ωB97M-V//ωB97X-D3(BJ) run on WF4⁺ + Cl + 2e⁻ channel in electron ionization of gaseous WF4Cl (remark: not checked against measurements) finished: thermochemical threshold Eth(0 K) = 12.23 eV
r2SCAN+rVV10 on rev-vdW-DF2 geometries run on adsorbate-free α-Al2O3(0001), ordered monolayer of the sulfonic acid C4H10O3S (R-SO3H → RSO3* + H*, R = butyl, H* on a surface anion), 3.41 molecules per nm², 2 per cell (remark: this kind of calculation missed its lab check; such changes were mostly too negative) finished: coating-induced vacuum level shift without band bending = 0.04 eV
r2SCAN with semicore states run on amorphous Ga-Zn oxide (Ga:Zn = 2:1), 96 O atoms, defect-free, quenched sample 1 (remark: such values missed their lab check; a learned potential made the glass) finished: mean absolute ¹⁷O NQCC (C_Q) over all O nuclei = 4.77 MHz, mean absolute value of C_Q (e²qQ/h) for ¹⁷O at the 78 sites bound to 3 metal centres = 5.15 MHz, mean absolute value of C_Q (e²qQ/h) for ¹⁷O at the 17 sites bound to 4 metal centres = 3.04 MHz
TASK on r2SCAN geometries run on β-Ga2O3 (C2/m) with Cl on 2.78% of the O sites (1.6×10²¹ cm⁻³), periodic array of neutral dopants, site beside 3 Ga (1 of them tetrahedral), at the undoped r2SCAN lattice, site symmetry m, no spin-orbit coupling (remark: the same calculation in HSE06 missed its lab check) finished: calculated ΔEg (undoped host, same electron density, jellium background) = -0.056 eV, blue shift of the absorption edge of the undoped host at the same electron concentration in jellium = 1.247 eV, m*_opt (undoped host + jellium, same electron concentration) = 0.490 m0, Drude plasma frequency of the pristine host with the same electron concentration and a uniform compensating background = 2.11 eV
rev-vdW-DF2 with spin-orbit coupling run on a parallel bilayer of WS2 in AbA BcB stacking, at +4% biaxial strain, sites lettered from the bottom, anions in capitals (remark: not checked against measurements) finished: energy of the valence band top at the Gamma point measured from the vacuum level above = -5.378 eV, layer 1 character of the valence-band maximum (bottom layer = 1) = 44 %, layer 2 character of the valence-band maximum (bottom layer = 1) = 56 %, conduction band edge at K with respect to the vacuum level above the slab = -4.835 eV, share of the CBM partial charge density in layer 1 from the bottom = 99 %, share of the CBM partial charge density in layer 2 from the bottom = 1 %
r2SCAN+rVV10 run on Si27C18O45H54 model of organosilicate glass (SiCOH) with a methyl-to-silicon ratio of 2:3, one NH3 molecule, at one cell's lowest site, centred 2.11 Å from the nearest atom of the undisturbed glass, closest contact H to H 2.22 Å, at rest (remark: the glass is a bond-switching model) finished: guest harm. vib. freq. (7th highest, glass fixed) = 230 1/cm, guest harm. vib. freq. (8th highest, glass fixed) = 210 1/cm, guest harm. vib. freq. (9th highest, glass fixed) = 170 1/cm, guest harm. vib. freq. (10th highest, glass fixed) = 140 1/cm, guest harm. vib. freq. (11th highest, glass fixed) = 120 1/cm
optB88-vdW//rev-vdW-DF2 run on the reaction CH2N* → HCN* + H* on Si-terminated C49-TiSi2(021) (axes a < c < b) (remark: not checked against measurements) finished: reaction energy E_rxn, non-interacting separate adsorbates = 0.21 eV
HISS run on one added water molecule (whole or as two hydroxyls) in amorphous In-Ga oxide (In:Ga = 1:2), at a site beside a void where it rests at charge 0 as two hydroxyls, with O bonded to Ga at 1.86 Å, Ga at 2.09 Å, and O bonded to Ga at 1.89 Å, Ga at 2.07 Å (remark: a learned potential made the glass; not checked against measurements, and a related check on crystals missed; one site in one model; includes a lasting rearrangement of the glass) finished: energy of two hydroxyls relative to the intact molecule = -0.83 eV
transition-state theory on PBEsol with r2SCAN+rVV10's prefactor run on lone Mo adatom on the Ni-alloyed Ru(0001) surface, with Ni in 25% of top-layer sites (remark: not checked against measurements; the added element's arrangement is assumed) finished: surface-diffusion hop rate per path, lowest-barrier direction, 25 °C = 0.19 s⁻¹, surface-diffusion hop rate per path, lowest-barrier direction, 100 °C = 86 s⁻¹, surface-diffusion hop rate per path, lowest-barrier direction, 250 °C = 90000 s⁻¹, surface-diffusion hop rate per path, lowest-barrier direction, 400 °C = 4.3e+06 s⁻¹
HISS + transition-state theory with r2SCAN prefactors run on missing oxygen atom in amorphous In-Ga-Zn oxide with In, Ga and Zn in the atomic ratio 4:1:1, 174-atom sample no. 6 (remark: a learned potential made the glass; not checked against measurements) finished: activation energy of the defect diffusion coefficient, charge +2, 100–400 °C = 1.53 eV, log₁₀(D₀ / cm² s⁻¹) for charge state +2, 100–400 °C = 0.0
HSE06-D3(BJ)//r2SCAN+rVV10 run on methylated amorphous SiO2 as a model for SiOCH, with 2.8 Si–CH3 nm⁻² and 1.4 OH nm⁻², inhibitor layer of phenol (bound by phenol → C6H5O* + H*, opening a bond of the surface), 1.45 nm² cell (remark: r2SCAN+rVV10 missed its lab check on layers' densities and losses; one patch of a glass that a learned potential made; the slab may have a lower form; this layer may not form) finished: ΔE_rxn per added molecule, 0 → 0.7 nm⁻² = -1.00 eV, ΔE_rxn per added molecule, 0.7 → 1.4 nm⁻² = -0.77 eV, ΔE_rxn per added molecule, 1.4 → 2.1 nm⁻² = -1.12 eV, ΔE_rxn per added molecule, 2.1 → 2.8 nm⁻² = -0.49 eV, ΔE_rxn per added molecule, 2.8 → 3.4 nm⁻² = -0.85 eV
r2SCAN run on InGaZnO4 in P2/m, N on O's site, with its cations ordered, on the O site with 2 Ga + 2 Zn neighbours at a mean 1.99 Å, net spin 1 μB at charge +2 and 2 μB at charge +1, in a metastable form at charge +1 (remark: one charge is never the lowest (negative U); a lower electronic state was found; one charge would lose its carrier to a band) finished: mass-weighted structural difference ΔQ = (Σ mi ΔR_i²)^½ between charge states +2 and +1 = 3.30 amu^½ Å, max. atomic displacement, +2/+1 = 0.21 Å
r2SCAN ΔSCF on r2SCAN+rVV10 geometries run on bare Mo(110), Br atom (bonded to Hf, and to Mo of the surface; one of 2 alike) of intact adsorbed HfBr4, coverage 0.89 per nm² (remark: not checked against measurements; partly dissociated, with a bond stretched by over 18%) finished: ΔBE(Br 3d5/2) vs. Br bonded to Hf in HfBr4(g) (adsorbate-free surface work function Φ added) = -2.02 eV, Br 3d5/2 CLS in the initial-state approximation, relative to Br bonded to Hf in gas-phase HfBr4, after addition of the adsorbate-free slab's work function = 0.35 eV, final-state term of ΔBE(Br 3d5/2) vs. Br bonded to Hf in gas-phase HfBr4, after adding the work function Φ of the adsorbate-free surface = -2.37 eV
r2SCAN run on gadolinium and niobium co-doped HfO2, monoclinic P21/c polymorph, 12.5% and 12.5% of cation sites respectively, stress-free, one quasi-random Hf24Gd4Nb4O64 cell finished: mean static k value at fixed strain = 20.0, smallest principal component of the clamped static dielectric tensor = 16.0, intermediate principal static dielectric constant at constant strain = 20.8, highest principal static k value at fixed strain = 23.1
TASK run on Pd3In in Pm-3m, No. 221 (remark: not checked against measurements) finished: ρλ at constant λ = 10.3 ×10⁻¹⁶ Ω m²
PBE0-D3(BJ) on r2SCAN+rVV10 geometries run on silicon (amorphous, hydrogenated, 10 at.% H, cell formula H12Si108), reaction Si-H + HF → Si-F + H2 of one molecule with one Si-H bond, at one 1.5 Å bond picked for a low product, with the attacked Si bonded to 1 H and 3 Si, and the leaving H to 1 Si (remark: not checked against measurements; a learned potential made the glass; some cells of the glass have a lower form) finished: pre-reactive complex energy relative to the separated reactants (free molecule and empty glass) = -0.29 eV
one-shot HSE06 on r2SCAN+rVV10 orbitals and geometries run on a free-standing (110) film of 8 cation layers cut from cubic (fluorite, Fm-3m) CeO2, with 1 × (O replaced by 2 Cl) on each face per 42 Å² cell (remark: not checked against measurements; the k-mesh can miss a band edge) finished: E_vac − E_VBM averaged over both surfaces = 8.74 eV
r2SCAN+rVV10 run on wurtzite-type GaN with erbium substituted on 16.7% of the cation sites, stress-free, one quasi-random Ga40Er8N48 cell (remark: not checked against measurements) finished: ε⊥^S (static, E ⊥ c) = 10.34, static dielectric constant along c at fixed strain = 12.11
rev-vdW-DF2 run on bond scission of adsorbed WO2I2 that gives WOI2* and O* on tungsten (110) (remark: this method missed its lab check) finished: activation energy from the adsorbed reactant = 0.65 eV, energy of the activated complex relative to the reactant in the gas phase = -4.77 eV
HSE06 on r2SCAN geometries run on amorphous-phase In2O3, O atom (bonded to 3 In; 2.75 Å from the defect) at interstitial H (charge -1; as H on metal; nearest metals In at 1.7 Å, In at 2.0 Å, In at 3.0 Å, In at 3.1 Å and In at 3.1 Å) (remark: such values missed their lab check; a learned potential made the glass; usually not the lowest form at this charge; includes a lasting rearrangement of the glass) finished: electric quadrupole coupling constant C_Q of the O-17 nucleus = 5.37 MHz
PBEsol (partly with r2SCAN force constants) + T-matrix and Boltzmann transport run on zinc-blende BP in F-43m, Ta on B's site, charge +2, Ta relaxed off the site, no free-carrier scattering (remark: the same calculation in r2SCAN missed its lab check on dopants that give free carriers; from a small supercell, whose images affect the defect strongly) finished: phononic thermal conductivity at 300 K with 1 × 10¹⁷ defects per cubic centimeter = 485 W/(m·K), phonon thermal conductivity at 300 K and a defect density of 1 × 10¹⁸ cm⁻³ = 431 W/(m·K), phonon contribution to the thermal conductivity at 300 K with 1 × 10¹⁹ defects per cm³ = 276 W/(m·K), lattice thermal conductivity κL (300 K, 1e20 defects/cm³) = 96.9 W/(m·K)
HSE06 run on wurtzite Al0.67Sc0.33N with Hf on 12.5% of the cation sites and compensating vacancies on 4.17% of the cation sites, stress-free, one quasi-random Al24Sc16Hf6N48 cell finished: stiffened longitudinal acoustic velocity along c = 7.22 km/s
LC-ωPBE-D3(BJ)/SMD//B3LYP-D4 with no outer waters run on substitution of H2PO4⁻ for H2O in aqueous [La(H2O)9]³⁺ to form [La(H2PO4)(H2O)8]²⁺, ligand, in any protonation state: phosphate (remark: the same calculation in ωB97M-V/SMD missed its lab check; the method's mean absolute error on like measurements is 8.8 log units) finished: log10 of the association constant at 25 °C = 4.1
LDA run on layered hexagonal (held flat) AlN with Sb on 16.7% of the cation sites, stress-free, one quasi-random Al40Sb8N48 cell (remark: not checked against measurements) finished: unit-cell parameter a = 3.409 Å, c-axis lattice parameter = 4.229 Å
PBEsol run on Ni grown pseudomorphically on Al(111) (remark: the same calculation in r2SCAN+rVV10 missed its lab check on wetting) finished: energy per atom to add ML 1, referenced to strain-free bulk metal (negative if wetting) = 0.17 eV, formation energy per atom of monolayer 2 relative to the unstrained bulk metal = 0.61 eV, formation energy per atom of monolayer 3 relative to the unstrained bulk metal = 0.35 eV, Δγ for the first monolayer, bulk-metal reference = 0.39 J m⁻², monolayer binding energy per adatom, relative to atoms in vacuum, for the first ML (> 0 if bound) = 5.29 eV, energy per film atom to move the first monolayer from on top of the substrate to just below its top layer = -0.90 eV
ωB97M-V/C-PCM//B3LYP-D4 with no outer waters run on aqueous equilibrium [Cr(H2O)6]³⁺ + C2H4O7P2⁴⁻ ⇌ [Cr(C2H4O7P2)(H2O)4]⁻ + 2 H2O, ligand, in any protonation state: 1-hydroxyethane-1,1-diphosphonate (remark: the same calculation in ωB97M-V/SMD missed its lab check) finished: log10 of the association constant at 25 °C = 78.3
r2SCAN+rVV10 run on polar orthorhombic (Pca21) ZrO2 with Gd on 6.25% of the cation sites and compensating vacancies on 1.56% of the O sites, clamped to the polar phase's (001) plane at +1% biaxial strain, in its own lowest orientation, one quasi-random Zr30Gd2O63 cell (remark: not checked against measurements) finished: minimum pseudocubic lattice parameter = 5.064 Å, second-longest pseudocubic lattice parameter = 5.139 Å, largest pseudocubic lattice parameter = 5.330 Å
harmonic transition-state theory on r2SCAN+rVV10//rev-vdW-DF2 run on the reaction Rh(acac)2* + O* → Rh(acac)* + CH3C(O)2CHC(CH3)O* on Rh(211), acac: acetylacetonate (remark: the same calculation in rev-vdW-DF2 missed its lab check on barriers; DFT didn't follow the whole path; the slab's lower magnetic state isn't used; further bonds break past the saddle) finished: log10 of the site-normalized forward rate constant in s⁻¹ at unit coverages, 200 °C = -7.7, log10 of the site-normalized forward rate constant in s⁻¹ at unit coverages, 300 °C = -4.1, log10 of the site-normalized forward rate constant in s⁻¹ at unit coverages, 400 °C = -1.5, base-10 logarithm of the per-site reverse rate constant in s⁻¹ at 300 °C and unit coverages = 0.3
HSE06 ΔSCF on r2SCAN+rVV10 geometries run on hydroxylated monoclinic ZrO2(-111) surface (4.5 bridging OH/nm²), C atom (bonded to 3 H and Si; one of 3 alike) of intact adsorbed SiMe3Cl, coverage 0.75 per nm² (remark: its lab check passed, but had no case like this; at best metastable, as a reacted form is lower) finished: BE(C 1s) relative to E_vac of the surface prior to adsorption (single-line experimental calibration) = 289.89 eV
PBEsol ΔSCF on r2SCAN+rVV10 geometries run on bare AlN(10-10), C atom (bonded to 3 H and C) of intact adsorbed EtOH, coverage 1.08 per nm² (remark: its lab check passed, but had no case like this; at best metastable, as a reacted form is lower) finished: BE(C 1s) relative to E_vac of the surface prior to adsorption (single-line experimental calibration) = 290.59 eV
B3LYP-D4/C-PCM with 12 explicit outer waters run on aqueous [MoF4(H2O)2]⁻, octahedral, quartet finished: mean Mo–F bond distance = 2.056 Å, mean Mo–O(water) bond distance = 2.181 Å, number of H-bonds donated by the solute to the outer waters = 4, no. of H-bonds accepted from outer H₂O = 7
rev-vdW-DF2//r2SCAN+rVV10 run on clean w-ZnO(10-10), reaction Zn(acac)2* + 2 H* (on O) → Zn vacancy holding 2 H + Zn(acac)2(g) at a top Zn atom (originally bonded to 3 O), 1.34 nm² cell (remark: not checked against measurements; a state may be metastable; crowded by its periodic images) finished: E_des(etch product) = 2.60 eV